DFT results

CrNbF6 (#2)
functional: HSE06
computed minimum direct band gap: 2.56 eV